{"compound": "SSeV", "space_group": "P-6m2", "system": "constrained to the MoSeS lattice", "method": "DFT (PBE)", "net magnetization [Bohr magnetons per atom]": 0.28}